According to HSE06@PBE, Ga2AlAs3(11-20) surface (space group P3m1) (8.0 Å thick) has a calculated band gap of 1.7 eV.